DFT-LDA run on Ba1 In4 O8 Pb1 [P2/m] (remark: doubtful: it includes the strain energy of another functional's geometry) finished: E_f = -1.8 eV per atom
DFT-LDA run on C6 N6 Na1 Pt1 Rb1 [P312] (remark: doubtful: it includes the strain energy of another functional's geometry) finished: E_f = 0.1 eV per atom
PET-MAD-S 1.6+D3(BJ) (machine-learned potential) run on Br1 Cl2 Lu1 [C2/m] finished: E_f = -2.5 eV per atom
vdW-DF3-opt1 run on Mo1 Ta1 W2 [Immm] (remark: doubtful: it includes the strain energy of another functional's geometry) finished: E_f = -0.1 eV per atom
r2SCAN meta-GGA run on KTlSe3 [Cmc21] finished: E_f = -0.6 eV per atom
HSE06 hybrid DFT run on As4 La3 Sc1 Te4 [Pm] finished: E_f = -1.4 eV per atom
r2SCAN+SOC run on Hf1 Ta5 W6 [Immm] (remark: doubtful: it includes the strain energy of another functional's geometry) finished: E_f = 0.0 eV per atom
DFT (PBEsol) run on In2 Ir1 [I4/mcm] finished: E_f = -0.2 eV per atom
optPBE-vdW run on Hf3 Pt6 Ti1 [Amm2] (remark: doubtful: it includes the strain energy of another functional's geometry) finished: E_f = -1.1 eV per atom
r2SCAN+rVV10 run on Ge1 Pd1 S2 Se1 [C2/m] finished: E_f = -0.4 eV per atom
PET-OMat-S (machine-learned potential) run on NbMoCuAl3 [P63mc] finished: E_f = -0.3 eV per atom
r2SCAN+rVV10 run on Sn5 Sr1 Te6 [C2/m] (remark: doubtful: it includes the strain energy of another functional's geometry) finished: E_f = -0.5 eV per atom